Calculated properties

Calculations on Hf₂ZrTiO₈ (I4̄, no. 82) with PBEsol (remark: doubtful) yield an average distance between Zr and its 4 nearest neighbours of 2.051 Å.
With PBE, we obtain for ZrGeSi₄N₈ (P1, no. 1) an average distance between Zr and its 4 nearest neighbours of 2.023 Å.
Calculations on ZrSiO4 (P2) with PBEsol yield an average distance between Zr and its 4 nearest neighbours of 1.967 Å.
Calculations on ZrSiN₂O (Cc, no. 9) with PBEsol yield an average distance between Zr and its 4 nearest neighbours of 2.072 Å.
With PBEsol, we obtain for CuHfZr (C2/m, no. 12) an average distance between Zr and its 4 nearest neighbours of 2.803 Å and an average distance between Hf and its 4 nearest neighbours of 2.731 Å.
With PBE, we obtain for Zr₃Si₃N₈ (Pm, no. 6) an average distance between Zr and its 4 nearest neighbours of 2.058 Å.